DFT results

[SCAN] MgZrFe4 (No. 216): magnetic moment = 1.3 Bohr magnetons per atom
[HSEsol] SrRuTeO6 (No. 149): magnetic moment = 0.2 Bohr magnetons per atom
[DD-RSH-CAM] LiRuF6 (No. 149), +1.2% (0001) biaxial strain: magnetic moment = 0.4 Bohr magnetons per atom
[r2SCAN meta-GGA] TiCo4Cu3 (No. 139) (remark: doubtful): magnetic moment = 0.7 Bohr magnetons per atom
[r2SCAN meta-GGA] InMnGaF6 (P312): magnetic moment = 0.6 Bohr magnetons per atom
[AM05+U+SOC] Ba2ZrMnO6 (No. 225) (remark: not the ground state): magnetic moment = 0.3 Bohr magnetons per atom
[HSE06 hybrid DFT] CaMnAgGe2 (No. 22): magnetic moment = 0.9 Bohr magnetons per atom
[SCAN] ScNb2Mn3 (No. 123), external pressure of 8 GPa (remark: doubtful: the cells may be in different spin or electronic states, so their differences needn't come from the stated change): magnetic moment = 0.2 Bohr magnetons per atom
[MS-B86bl] NiCrF6 (R-3) (remark: not the ground state): magnetic moment = 0.5 Bohr magnetons per atom
[rev-vdW-DF2] Fe3InSn2 (No. 191) (remark: not the ground state): magnetic moment = 0.9 Bohr magnetons per atom
[HSE06 hybrid DFT] Fe2Pd4CuPt (Cmmm), at 16 GPa: magnetic moment = 1.0 Bohr magnetons per atom
[HISS] IrCo7 (No. 225), in the IrRh7 lattice (remark: doubtful: the run may have ended in a false, metastable or unconverged electronic or spin state): magnetic moment = 1.9 Bohr magnetons per atom